Calculated properties

r²SCAN+rVV10 run on hexagonal WC(10-11) in P-6m2 finished: surface energy = 4.45 J/m² [measured: WC (P-6m2): mean surface energy = 2.8 J/m²]
r²SCAN+rVV10 run on NaLu2Os(100) in Fm-3m, another cut finished: surface energy = 1.33 J/m²
r²SCAN+rVV10 run on CsHf3SnSb4(0001) in P6/mmm, another cut finished: surface energy = 0.31 J/m²
r²SCAN+rVV10 run on LiCe2N3(103) in Immm finished: surface energy = 0.78 J/m²